DFT results

## diamond cubic Si [Fd-3m], interstitial Re, charge 0, spin 1/2, about D2 symmetry, nucleus: Si with 4 Si at 2.32 to 2.39 Å and 1 Re at 2.45 Å, 2.45 Å from the atom with the most spin, mean of 4 alike
r2SCAN on HSE06 geometries results
remark: sensitive to the k-mesh
net spin on the atom (in its Voronoi cell): 0.081 electrons

## 4H-CSi [P6₃mc], C vacancy adjacent to a P substitutional on C, 4H polytype, charge +2, spin 1/2, on the quasi-cubic site of C and the quasi-cubic site of C, about C1 symmetry, nucleus: P with 4 Si at 2.16 to 2.21 Å, part of the defect, 3.56 Å from the atom with the most spin
HSE results
net spin on the atom (in its Voronoi cell): 0.005 electrons
net p spin on the atom (in its PAW sphere): 0.005 electrons
net d spin on the atom (in its PAW sphere): -0.001 electrons

## m-HfO₂, H interstitial adjacent to a La substitutional on Hf, charge -1, spin 1/2, about C1 symmetry, nucleus: La with 7 O at 2.24 to 2.48 Å and 1 H at 2.83 Å, part of the defect, 3.51 Å from the atom with the most spin
PBEsol on HSE06 geometries results
remark: this charge is never the stable one
net spin on the atom (in its Voronoi cell): 0.005 electrons

## beta-N₄Si₃, C substitutional on Si, charge -1, spin 1/2, about C1 symmetry, nucleus: Si with 4 N at 1.72 to 1.77 Å, 3.0 Å from the atom with the most spin
r2SCAN on HSE06 geometries results
remark: this charge is never the stable one
net spin on the atom (in its Voronoi cell): 0.024 electrons